First-principles data

HfSeH2 (Pmn2_1, no. 31) by DFT (PBEsol) (remark: without LO-TO splitting) -> highest-frequency Γ mode without LO–TO splitting 1409 cm-1